First-principles data

The reaction SiH3(g) + H* → SiH4(g) (abstraction by a radical) at a surface Ge atom on H-covered Ge(001)-2×1 (2.56 nm² cell) was studied in rev-vdW-DF2//r2SCAN+rVV10 (remark: not checked against measurements), where its reaction energy after desorption of the gaseous product, relative to the separated reactants equals -0.94 eV, its pre-desorption reaction energy, from separated reactants to adsorbed products equals -1.16 eV and its desorption energy of the gas-phase product equals 0.22 eV.

Ru(C2H5)Cp(CO)2 adsorbed on Ru(10-15) precovered with 4.1 C2H5 per nm² (1.69 nm² cell) was studied in RPBE//rev-vdW-DF2 (remark: the same calculation in rev-vdW-DF2 missed its lab check on clean surfaces; it binds differently on the clean surface), where its adsorption energy relative to that on the clean surface (positive = destabilized) equals 1.74 eV.

a free-standing (101) slab of polar orthorhombic (Pca21) HfO$_{2}$ with 8 cation layers (c as polar axis, N and F replacing O on the (+) and (−) surfaces respectively, 1 each per 36 Å² cell) was studied in r2SCAN+rVV10 (remark: not checked against measurements; the bare film is only metastable), where its energy change from the bare film (per pair of charges put on the faces, taking up HF and NH3 and giving off H2O, negative if favorable) equals -0.436 eV and its change in ionization potential relative to the bare film (from the bulk VBM, averaged over both surfaces) equals 0.45 eV.

Within RPBE on rescaled r2SCAN geometries, cleavage through a sheet of Pd on Ir sites in the (111) plane of Ir (Fm-3m) (3.91 Pd per nm² or 1 per 4 primitive cells of the plane, neutral cell, cut between atomic planes 2.22 Å apart) (remark: not checked against measurements) is found to have a change in work of separation per Pd solute atom vs. the undoped crystal, without surface relaxation of -0.46 eV, an ideal cleavage strength (rigid separation, estimated at the opening where the r2SCAN stress peaks) of 34.1 GPa and an estimated change in peak cohesive stress (σ$_{max}$ − σ$_{max}$,pure)/σ$_{max}$,pure at the r2SCAN peak-traction opening of -8.6 %.

Within HSE06-D3(BJ)//r2SCAN+rVV10 with a CCSD(T) cluster correction, the reaction O-AlEt2* + H2O2 → O-AlEt(OOH)* + C2H6 (co-reactant's ligand exchange; following O-H* + AlEt3 → O-AlEt2* + C2H6; the grafted Al is bonded to one O and one OH of the surface) on (101)-oriented alpha-cristobalite SiO$_{2}$ with a silanol number of 4.9 OH/nm2 (all single silanols) (1.63 nm² supercell) (remark: not checked against measurements) is found to have a ΔE from infinitely separated reactants to infinitely separated products of -1.44 eV and a pre-desorption reaction energy E$_{rxn}$ (vs. separated reactants) of -1.29 eV.

Within r2SCAN, MgZnO$_{2}$ (Pmc21) with 6.25% of the Mg sites occupied by Sb (1.3×10²¹ cm⁻³) (ordered alloy, periodic neutral dopants, undoped r2SCAN lattice, site symmetry m, no SOC) (remark: the same calculation in HSE06 missed its lab check; another form is close in energy, and other methods may prefer it) is found to have a Burstein–Moss shift of the undoped host at the same electron concentration in the rigid-band approximation of 1.109 eV, an optical effective mass of the undoped host in the rigid-band approximation at the same electron concentration of 0.506 mₑ and an unscreened free-carrier plasma energy from rigid filling of the undoped host's conduction bands to the same electron concentration of 1.90 eV.

a Ga dangling bond (backed by two As and one O) near the interface of Al2O3 on Ga-terminated GaAs(001) (0.8 Å into the GaAs from interface 1, the upper cation-terminated (001) face of GaAs against Al2O3, total charge 0, reaction: among the atoms of Ga• + HF, a step that breaks As-Ga, Al-O and F-H and forms Al-F) was studied in LC-ωPBE + transition-state theory with a kT/h prefactor (remark: one path at one site in one model; a more direct path may be much lower; an end point may not be fully relaxed; not checked against measurements), where its log10 of the backward rate constant in s⁻¹, including ZPE correction, at 125 °C equals -2.7 and its log10 of the backward rate constant in s⁻¹, including ZPE correction, at 400 °C equals 3.9.

The reaction O-H* + MoOCl4 → O-MoOCl3* + HCl (first ligand exchange) on hydroxylated α-Al2O3(0001), with 15.3 bridging OH per nm² (1.37 nm² cell) was studied in r2SCAN+rVV10 (remark: this method missed its lab check on barriers; a lower path may exist; the path ends above the lowest product, and the step's own rise may be far lower), where its overall activation energy, largest rise from any state to a later one, with desorption included equals 0.92 eV.

Within PBE0-D3(BJ)/SMD//B3LYP-D4, the cleavage of the Zr–O bond by H$_{3}$PO$_{4}$ in water for the Zr(OH)$_{3}$-OZr(OH)$_{3}$ cluster model of ZrO$_{2}$ (microsolvated by 6 extra waters, 1 mol/L etchant, metal binds the entering ligand first) (remark: this method missed its lab check; includes the metal's uptake of water; the metal may hold too few waters; forms with a further bridge, which can be much lower, were left out) is found to have a G$_{rel}$ of the reactant complex (RC) at 25 °C, with the infinitely separated reactants set to zero of -97.4 kJ mol⁻¹, an activation free energy from the separated reactants to the first transition state (Zr–O bond formation) at 25 °C of -42.4 kJ mol⁻¹, a Gibbs energy with respect to the infinitely separated reactants of the intermediate with the bond intact and a new group other than water coordinated to the metal at 25 °C of -103.9 kJ mol⁻¹, a Gibbs energy at 25 °C of the second transition state, where the zirconium–oxygen bond breaks, referenced to infinitely separated reactants of -58.8 kJ mol⁻¹ and a Gibbs free energy change from the separated reactants to the product complex at 25 °C of -100.6 kJ mol⁻¹.

Within PBEsol, a single B adatom on Rh(110) is found to have a shortest distance to an Rh atom at the most stable adsorption site of 1.98 angstrom, a vertical adatom height in the most favourable adsorption site, referenced to the clean surface's outermost atom of 0.37 angstrom, a Bader charge at the lowest-energy site of 0.30 e and an unsigned Hirshfeld spin moment of the adatom in its ground-state adsorption site of 0.00 Bohr magnetons.

Al on Si's site next to B on Si's site in 3C-SiC (F-43m) (in its lowest form at each charge) was studied in HSE06 (remark: not checked against measurements), where its hydrostatic strain-induced shift in formation energy for charge state q = 0 at ΔV/V = -1.5% equals -34 meV, its hydrostatic strain-induced shift in formation energy for charge state q = 0 at ΔV/V = +1.5% equals 23 meV, its formation energy shift for q = 0 under -2% in-plane biaxial strain on (001), energetically preferred orientation equals -238 meV, its formation energy shift for q = 0 under +2% in-plane biaxial strain on (001), energetically preferred orientation equals -45 meV, its formation energy at -1% strain under [110] uniaxial stress relative to the unstrained crystal, charge state 0, energetically most favourable orientation equals -86 meV and its formation energy at +1% strain under [110] uniaxial stress relative to the unstrained crystal, charge state 0, energetically most favourable orientation equals -21 meV.

Within r2SCAN on HSE06 geometries, a zinc–chromium defect pair (Zn$_\text{Si}$–Cr$_\text{i}$) in Si (charge 0, spin 2, about Cs symmetry, nucleus: Si with 4 Si at 2.33 to 2.36 Å, 4.88 Å from the atom with the most spin) (remark: the isotropic part lacks core polarization) is found to have a ²⁹Si a$_{iso}$ of -11.1 MHz and an anisotropic HF interaction constant b for ²⁹Si (defined by A∥ = a + 2b) of -0.84 MHz.

Within HSE06 on r2SCAN geometries, a Ga atom (bonded to 5 O at 1.86 to 2.13 Å) in amorphous Ga-Zn-O with Ga:Zn = 5:1 (pristine, quenched model 6) (remark: such values missed their lab check; a learned potential made the glass) is found to have a ⁷¹Ga NMR quadrupolar coupling parameter C_Q of -20.4 MHz.

Within PBEsol + Landauer transport, Cl at a symmetric tilt GB (Σ11, GB plane (113), rotation axis [1$\bar{1}$0]) in W (bcc) (solute in interstitial positions, 3.0 per nm² of boundary area) (remark: the same calculation in r2SCAN missed its lab check on pure metals' clean boundaries; the solute changed the boundary's structure; the functionals differ widely on the added resistance; may not be converged) is found to have an excess specific resistance relative to the clean boundary of 0.41 fΩ m², a RA product of 1.65 fΩ m², a mean probability of electron backscattering at the interface of 60.8 % and a Landauer conductance per unit cross-sectional area of 0.3681 ×10¹⁵ S/m².

SiMe3(NMe2) adsorbed on Pt(111), with a quarter layer of O in fcc hollows (2×2) (coverage 0.94 per nm², intact) was studied in r2SCAN+rVV10, where its adsorbate net charge from Bader analysis equals 0.38 e and its ΔΦ$_{ads}$ equals -1.38 eV.

Molybdenum at the zirconium position (MoZr) in monoclinic ZrO$_{2}$ (No. 14) (charge +1, spin 1/2, about C1 symmetry, nucleus: Zr with 7 O at 2.05 to 2.27 Å, 3.43 Å from the atom with the most spin) was studied in HSE06 (remark: not checked against measurements), where its C$_{Q}$(⁹¹Zr) equals -26.8 MHz and its quadrupole asymmetry parameter equals 0.46.

An O atom (bonded to 3 In and 1 Ga; 2.95 Å from the defect) at interstitial H (charge -1; as H on metal; nearest metals In at 1.8 Å, Ga at 2.5 Å, Zn at 2.7 Å, In at 3.0 Å and Ga at 3.1 Å) in amorphous In-Ga-Zn oxide (In:Ga:Zn = 3:2:1) was studied in HSE06 on r2SCAN geometries (remark: such values missed their lab check; a learned potential made the glass; usually not the lowest form at this charge), where its ¹⁷O NMR quadrupolar coupling parameter C_Q equals 2.03 MHz.

A Hf atom (in C11H22HfN3; bonded to 3 N and 5 C, and to N of the surface) of reacted HfCp(NMe2)3 (split into C11H22HfN3 (on N and Si) and H (on N)) on bare β-Si3N4(0001) (coverage 0.67 per nm²) was studied in r2SCAN+rVV10 (remark: the surface is metastable, as it has a lower form; other products may be lower), where its minimum bond distance r$_{min}$(Hf–N) equals 2.09 angstrom, its length of the longest hafnium–nitrogen bond equals 2.37 angstrom, its minimum bond distance r$_{min}$(Hf–C) equals 2.47 angstrom, its length of the longest hafnium–carbon bond equals 2.53 angstrom, its length of the Hf-N bond to the substrate equals 2.34 angstrom and its height relative to the topmost heavy atom of the surface before adsorption equals 2.3 angstrom.

a single adsorbed Al atom on Al(111) surface-alloyed with Ag to 25% of the top layer was studied in transition-state theory on r2SCAN+rVV10 (remark: not checked against measurements; the added element's arrangement is assumed; the prefactor is assumed, and may be tenfold off), where its per-path rate constant for adatom exchange with a surface atom at 25 °C equals 29000 s⁻¹, its per-path rate constant for adatom exchange with a surface atom at 100 °C equals 1.3e+06 s⁻¹, its per-path rate constant for adatom exchange with a surface atom at 250 °C equals 9.8e+07 s⁻¹ and its per-path rate constant for adatom exchange with a surface atom at 400 °C equals 1.1e+09 s⁻¹.

S diffusion along the coincidence interface of Cu(111) with N-terminated wurtzite AlN(000-1) (13:9 coincidence cell, rotation angle 13.9°, AlN strained by -2.2% and -2.2%) was studied in PBEsol (remark: the same calculation in r2SCAN missed its lab check; an idealized interface; the cell's two interfaces act on each other across the thin layer), where its segregation energy referenced to the solute's lowest-energy site in bulk Cu (negative values favor segregation) equals -0.68 eV.

solid Al3(C5Me5)3H6 (molecular crystal, s.g. Pna2₁, 4 formula units per unit cell) was studied in rev-vdW-DF2, where its density equals 1.109 g/cc, its shortest cell axis length equals 10.227 angstrom, its second-largest lattice constant equals 15.069 angstrom and its longest lattice parameter equals 19.150 angstrom.

Within r2SCAN, diffusion of the Al self-interstitial in bulk RuAl (remark: this method missed its lab check; the defect's lowest form includes an antisite, and might come apart; a path might leave an antisite behind) is found to have an activation energy for migration of 0.53 eV.

Interstitial B in zinc-blende GaAs (F-43m) (charge -1, no free-carrier scattering, 1e20 defects/cm³) was studied in PBEsol (partly with r2SCAN force constants) + T-matrix and Boltzmann transport (remark: the same calculation in r2SCAN missed its lab check on dopants that give free carriers; the defect's scattering is probably a little low; from a small supercell, whose images affect the defect strongly), where its lattice thermal conductivity κ$_{L}$ at 300 K with the defect modeled as a massless force-constant perturbation equals 13.2 W/(m K).

the aqueous cleavage of the Si-O bond of SiF3-OAl(OH)3⁻ (a cluster model of a silicate of Al) by water (3 additional explicit water molecules, pure water, associative mechanism) was studied in ωB97M-V/C-PCM//B3LYP-D4 (remark: this method missed its lab check; includes the metal's uptake of water; the metal may hold too few waters; forms with a further bridge, which can be much lower, were left out), where its free energy of adduct intermediate IM3 with respect to the isolated reactants at 25 °C equals 9.9 kJ mol⁻¹, its free energy ΔG at 25 °C of transition state 4 (formation of the Si-O bond) relative to the free reactants equals 27.3 kJ mol⁻¹, its ΔG(INT4) vs. separated reactants (adduct, 25 °C) equals 20.4 kJ mol⁻¹, its relative free energy ΔG of the adduct IM5 at 25 °C (separated reactants taken as zero) equals 32.6 kJ mol⁻¹, its G$_{rel}$ of the 6th TS (Si–O bond scission, T = 25 °C, zero at separated reactants) equals 48.2 kJ mol⁻¹ and its Gibbs free energy change from the separated reactants to the product complex at 25 °C equals 13.6 kJ mol⁻¹.

hexafluorobutadiene adsorbed on bare TiN(111), ending in Ti (intact molecule, surface coverage 1.08 nm^-2) was studied in r2SCAN+rVV10 (remark: the slab's magnetism is unchecked; the slab's magnetism is probably much exaggerated; at best metastable, as a reacted form is lower in r2SCAN+rVV10), where its slab deformation energy equals 0.03 eV, its adsorbate contribution to the deformation energy equals 0.14 eV, its adsorbate-surface interaction energy E$_{int}$ at the adsorbed geometry equals -0.75 eV and its adsorption energy contribution from nonlocal vdW correlation equals -0.38 eV.

Within PBEsol ΔSCF on r2SCAN geometries, Sc on Al's site next to interstitial N in wurtzite AlN (P63mc) (charge -3, atom: Al with 5 N at 1.92 to 2.04 Å, 1.9 Å from the defect) (remark: such values missed their lab check, which had only other elements) is found to have an Al 2p binding energy shift with respect to the pristine bulk of -1.82 eV.

Within r2SCAN+rVV10, the ligand transfer F* + HBr → Br* + HF, which hands Br to the added Zr atom (originally bonded to 6 F) on β-phase ZrF$_{4}$(100) with a single added ZrF$_{4}$ unit (1.54 nm² surface cell) is found to have a bromine-zirconium distance in the transition-state geometry, for the bond that forms of 2.83 angstrom, a hydrogen-fluorine distance in the transition-state geometry, for the bond that forms of 1.31 angstrom, a r(H-Br) at the TS, bond broken of 1.58 angstrom, a r(F-Zr) at the TS, bond broken of 2.05 angstrom and a minimum possible magnitude of the TS imaginary frequency of 367 cm-1.

Within optB86b-vdW, a three-layer MoSe$_{2}$/WSe$_{2}$/MoSe$_{2}$ van der Waals heterostructure in the AbA CaC AcA configuration (listed from the bottom up) (anion positions in capital letters, lowest plane first, strained to remove the lattice mismatch) (remark: not checked against measurements; sensitive to the choice of valence shells) is found to have an interlayer E$_{bind}$ (per interface) of 25.06 meV/Å^2.

Within r2SCAN+rVV10 with HSE06 band edges, a nitrogen interstitial defect (N$_\text{i}$) in galena (PbS) (dopant-favourable growth limit, μ_N − μ_N(elemental) = -1.03 eV) (remark: a lower state may be missing; not checked against measurements) is found to have a defect formation energy ΔH$_{D}$,q (q = 0, E$_{F}$ = E$_{V}$) of 3.99 eV, a defect formation energy ΔH$_{D}$,q (q = -1, E$_{F}$ = E$_{V}$) of 4.03 eV, a defect formation energy ΔH$_{D}$,q (q = -3, E$_{F}$ = E$_{V}$) of 6.23 eV and a formation energy with the Fermi level at midgap of 3.62 eV.

Within r2SCAN, a Ga atom (bonded to 5 O at 1.89 to 1.97 Å) in amorphous In-Ga-Zn oxide (In:Ga:Zn = 1:4:1) (defect-free, quenched sample 7) (remark: such values missed their lab check; a learned potential made the glass) is found to have a ⁷¹Ga NMR quadrupolar coupling parameter C_Q of -20.5 MHz and a η (EFG) of 0.56.

MoO$_{2}$F$_{2}$* → MoOF$_{2}$* + O* on Mo(110) already carrying 7.1 × 10¹⁴ CH$_{3}$/cm² (surface cell area 1.12 nm²) was studied in rev-vdW-DF2 (remark: this method missed its lab check on clean surfaces' barriers; the clean surface was searched harder than the layer), where its E$_{TS}$(covered) − E$_{TS}$(clean), both relative to the gas phase equals 1.66 eV.

AlI$_{2}$* + NiCl$_{2}$* -> AlClI$_{2}$* + NiCl* on Al-terminated NiAl (100) was studied in harmonic transition-state theory on rev-vdW-DF2 (remark: this method missed its lab check on barriers; an adsorbate has partly split), where its 200 °C forward rate constant per site at unit coverages, log10(k/s⁻¹) equals 8.1, its 300 °C forward rate constant per site at unit coverages, log10(k/s⁻¹) equals 8.9 and its 400 °C forward rate constant per site at unit coverages, log10(k/s⁻¹) equals 9.4.